Calculated properties

## hafnium niobium chromium nitride HfNbCrN3 (C2, monoclinic)
MS-PBEl results
density of states within about 0.4 eV of the Fermi level: 0.412 states/eV per atom
spin polarisation near the Fermi level: 19.03 %
largest spin moment on one atom: 2.768 μB

## Ga4GeSe7 (P-3m1, trigonal)
rev-vdW-DF2 results
density of states within about 0.4 eV of the Fermi level: 0.241 states/eV per atom

## Sb3Te8V (R-3m, rhombohedral)
r2SCAN+rVV10 results
density of states within about 0.4 eV of the Fermi level: 0.532 states/eV per atom
spin polarisation near the Fermi level: 5.97 %
largest spin moment on one atom: 1.850 μB

## MgZrNi2 (P42/mmc)
r²SCAN results
density of states within about 0.4 eV of the Fermi level: 0.695 states/eV per atom

## palladium platinum silicide Pd3Pt3Si8 (P2/m, monoclinic), keeping the Pd3Pt3Ge8 lattice
r²SCAN results
remark: doubtful: the cells may differ in a second way, such as a distortion that only some of them made, so their differences needn't come from the stated change
density of states within about 0.4 eV of the Fermi level: 0.331 states/eV per atom

## nickel digermanide (Cmce, orthorhombic), (010) in-plane biaxial strain of +2%, no out-of-plane cell relaxation
optB88-vdW results
density of states within about 0.4 eV of the Fermi level: 0.387 states/eV per atom

## TiNb15 intermetallic (Pm-3m, cubic), biaxially strained by +2.4% in the (110) plane
WC results
density of states within about 0.4 eV of the Fermi level: 1.425 states/eV per atom

## TiRuAl (Amm2)
SCAN results
density of states within about 0.4 eV of the Fermi level: 0.893 states/eV per atom